Simulation summary

| formula | symmetry | theory | result |
|---|---|---|---|
| TlGeI3 | Pnma | HSE06 | electronic contribution to the dielectric constant 6.98; refraction index 2.64; n_max − n_min 0.135; electronic zero-frequency reflectivity R(0) 0.203; electronic part of the polarisability (α_el) 28.5 Å³ per formula unit |
| BaAu2SnSe3S | P1 | r2SCAN and r2SCAN+rVV10 | electronic contribution to the dielectric constant 7.13; ionic contribution to the dielectric constant 5.60; refraction index 2.67; n_max − n_min 0.407; electronic zero-frequency reflectivity R(0) 0.207; electronic part of the polarisability (α_el) 36.0 Å³ per formula unit |